| Formula | Symmetry | System | Theory | Computed largest energy gap near the Fermi level [eV] | Computed electronic gap between occupied and empty levels [eV] |
|---|---|---|---|---|---|
| CdHg3SeTe3 | Amm2, no. 38 | neutral native selenium interstitial, 32-atom supercell | r2SCAN | 0.330 | 0.330 |